Calculated properties

We ran DFT-r2SCAN on trigonal Ni2CoV2Si4 (P3m1, #156) and found that its mean density of states in a window of roughly ±0.4 eV centred on E_F is 0.479 states/eV per atom, its spin polarization near E_F is 29.81 % and its maximum local spin moment is 0.736 μ_B. When monoclinic Ni3Pd2 (Pm, #6) is calculated with DFT-r2SCAN, the mean density of states in a window of roughly ±0.4 eV centred on E_F is 0.891 states/eV per atom, the spin polarization near E_F is -66.21 % and the maximum local spin moment is 1.005 μ_B. We ran rev-vdW-DF2 on In_Sn (6-fold site) in tetragonal Sn3RuLa (I4mm, #107) (site fraction 1/15) and found that its mean density of states in a window of roughly ±0.4 eV centred on E_F is 0.448 states/eV per atom. We ran vdW-DF3-opt1 on monoclinic Ti2Hf2GeSi7 (C2, #5) and found that its mean density of states in a window of roughly ±0.4 eV centred on E_F is 0.356 states/eV per atom. When Zn_Al in tetragonal AlCuCr (P4/nmm, #129) (site fraction 1/8) is calculated with HISS, the mean density of states in a window of roughly ±0.4 eV centred on E_F is 0.197 states/eV per atom. When Cu substituting for Co in Sr2CoO2Cl2 (I4/mmm) (1 in 5) is calculated with DFT-r2SCAN (remark: doubtful: two programs disagree under PBEsol), the mean density of states in a window of roughly ±0.4 eV centred on E_F is 0.048 states/eV per atom. We ran vdW-DF2 on Zn_Pt in tetragonal Al3NiPtRu (P4mm, #99) (site fraction 1/4) and found that its mean density of states in a window of roughly ±0.4 eV centred on E_F is 0.343 states/eV per atom. When Mo_W in cubic Cr4WSc (F-43m, #216) (25% Mo doping) is calculated with DFT-HSE06, the mean density of states in a window of roughly ±0.4 eV centred on E_F is 0.407 states/eV per atom. When Pt_Pd in MoSi2-type PdTi2 (I4/mmm, #139) (5.56% Pt doping) is calculated with TASK, the mean density of states in a window of roughly ±0.4 eV centred on E_F is 0.606 states/eV per atom. When neutral Cu_Pt in orthorhombic Cu5NiPt2 (Pmmm, #47) (periodic cell with 32 atoms) is calculated with DFT-PBEsol, the mean density of states in a window of roughly ±0.4 eV centred on E_F is 0.849 states/eV per atom. We ran LDA+U on cubic CuZn3O4 (Pm-3m, #221) and found that its mean density of states in a window of roughly ±0.4 eV centred on E_F is 0.216 states/eV per atom. We ran DFT (LDA) on Ti4S6TeSe (Cm) and found that its mean density of states in a window of roughly ±0.4 eV centred on E_F is 0.342 states/eV per atom. When orthorhombic Al3Ag4 (Immm, #71) is calculated with r2SCAN+D4, the mean density of states in a window of roughly ±0.4 eV centred on E_F is 0.252 states/eV per atom. When a neutral Co-on-Ti antisite in Ti6Co7Al16 (Fm-3m) (29-atom cell) is calculated with DFT-HSE06, the mean density of states in a window of roughly ±0.4 eV centred on E_F is 0.330 states/eV per atom. When I substituting for S (site 1 of 2) in Sn4AsSeS2 (P2/m) (1 in 8) is calculated with DFT-HSE06, the mean density of states in a window of roughly ±0.4 eV centred on E_F is 0.256 states/eV per atom. We ran DFT-r2SCAN on cubic AuSb (Fm-3m, #225) and found that its mean density of states in a window of roughly ±0.4 eV centred on E_F is 0.481 states/eV per atom.